DFT-HSE06 gives Na3TaS4 (#114) a calculated Eg of 3.15 eV. DFT-HSE06 predicts that Pa2Mo2O11 (Cmm2) has a calculated Eg of 3.50 eV. DFT-r2SCAN gives Li2Ni3F12 (#3) a calculated Eg of 0.75 eV. DFT-HSE06 gives RbZrF5 (#123) a calculated Eg of 8.24 eV. DFT-PBE predicts that BaCaTiO4 (#11) has a calculated Eg of 4.14 eV. DFT-HSE06 gives HfZrSe4 (#10) a calculated Eg of 1.03 eV. DFT-HSE06 gives Cs3BiO4 (#121) a calculated Eg of 3.37 eV. DFT-r2SCAN gives Y4Zr3O12 (#1) a calculated Eg of 4.61 eV.